Task: estimate the r²SCAN with the coupling to phonons result for RbAg3Al2 [Cmcm].
Answer: Sommerfeld constant γ from r2SCAN 4.31 mJ/(mol K²)

Q: What does r²SCAN with the coupling to phonons give for cubic Al$_{4}$CaSr [No. 216]?
A: The Sommerfeld constant γ from r2SCAN is 8.52 mJ/(mol K²).